Calculated properties

ordered Ta0.75Nb0.25C (space group C2/m) (+1.6% strain applied along the [010] axis) was studied in PBEsol, where its mean density of states in a window of roughly ±0.2 eV centred on EF equals 0.337 states/eV per atom, its E_strained − E_unstrained equals 4.172 meV atom⁻¹ and its uniaxial stress σ (positive in tension) equals 8.043 GPa.